hexagonal Ba3 Ca2 F1 O12 P3 (P63/m) by r²SCAN -> mh (∥ ab) 45 m₀, effective hole mass along the crystallographic c axis 3.0 m₀
monoclinic Ag1 Cl3 K1 Li1 (P21/m) by r2SCAN+rVV10 -> m*h,b 2.0 m₀
triclinic Au1 O8 P2 Ru1 (P-1) by r²SCAN -> hole effective mass at 4° from the c* axis 0.87 m₀, effective hole mass along a direction tilted 9° from the normal to the b–c plane 9.9 m₀, hole effective mass at 10° from the b axis 13 m₀
orthorhombic Ag1 Ba1 Se2 Te1 Y1 (Cmcm) by r2SCAN+rVV10 -> hole effective mass along a 0.25 m₀, effective hole mass along the crystallographic c axis 0.80 m₀, m*h,b 2.6 m₀
orthorhombic Br1 Ca2 O4 P1 (Pbcm) by r²SCAN -> m*h,b 0.42 m₀
tetragonal tungsten bronze K2CeNb5O15 by r2SCAN+U -> effective hole mass along the crystallographic c axis 14 m₀
monoclinic Ag1 Bi1 Cs1 Rb1 (P21/m) by r2SCAN+rVV10 -> effective hole mass along a direction tilted 6° from the normal to the b–c plane 2.3 m₀, m*h,b 3.0 m₀, hole effective mass at 6 degrees from the crystallographic c direction 4.1 m₀
monoclinic C17H14ClNO (P21) by r2SCAN+rVV10 -> hole effective mass along a 1.5 m₀